Simulation summary

an extra Mg atom in amorphous Ti37Al27C36, relaxed from the largest voids, mean over sites by PBEsol on r²SCAN geometries (remark: the same calculation in r2SCAN missed its lab check; a learned potential made the glass; single hops understate the barrier to diffusion) => minimum migration energy for one hop 1.18 eV, insertion energy at the transition state of the easiest hop, with respect to bulk Mg 1.79 eV
interstitially incorporated Al in amorphous Ru$_{70}$Ta$_{30}$, geometry-optimized from the largest cavities, site average by RPBE on r²SCAN geometries (remark: the same calculation in r2SCAN missed its lab check; a learned potential made the glass; single hops understate the barrier to diffusion) => minimum migration energy for one hop 1.23 eV
interstitially incorporated Y in amorphous TiN, geometry-optimized from the largest cavities, site average by PBEsol on r²SCAN geometries (remark: the same calculation in r2SCAN missed its lab check; a learned potential made the glass; the glass settled further at some sites; single hops understate the barrier to diffusion) => minimum migration energy for one hop 1.75 eV, insertion energy at the transition state of the easiest hop, with respect to bulk Y 0.23 eV
interstitially incorporated Hf in amorphous TiN, geometry-optimized from the largest cavities, site average by r²SCAN (remark: this method missed its lab check; a learned potential made the glass; the glass settled further at some sites; single hops understate the barrier to diffusion) => minimum migration energy for one hop 1.96 eV, insertion energy at the transition state of the easiest hop, with respect to bulk Hf 1.09 eV
an extra Ir atom in amorphous Zr41Si11N48, relaxed from the largest voids, mean over sites by RPBE on r²SCAN geometries (remark: the same calculation in r2SCAN missed its lab check; a learned potential made the glass; single hops understate the barrier to diffusion) => minimum migration energy for one hop 1.22 eV, insertion energy at the transition state of the easiest hop, with respect to bulk Ir 1.24 eV
an extra Cu atom in amorphous Ta50C25N25, relaxed from the largest voids, mean over sites by r²SCAN (remark: this method missed its lab check; a learned potential made the glass; single hops understate the barrier to diffusion) => minimum migration energy for one hop 1.47 eV, insertion energy at the transition state of the easiest hop, with respect to bulk Cu 2.17 eV
an extra Zr atom in amorphous TiN, relaxed from the largest voids, mean over sites by r²SCAN (remark: this method missed its lab check; a learned potential made the glass; the glass settled further at some sites; single hops understate the barrier to diffusion) => minimum migration energy for one hop 2.33 eV, insertion energy at the transition state of the easiest hop, with respect to bulk Zr 1.11 eV
an extra W atom in amorphous TiN, relaxed from the largest voids, mean over sites by PBEsol on r²SCAN geometries (remark: the same calculation in r2SCAN missed its lab check; a learned potential made the glass; the glass settled further at some sites; single hops understate the barrier to diffusion) => minimum migration energy for one hop 2.12 eV, insertion energy at the transition state of the easiest hop, with respect to bulk W 3.15 eV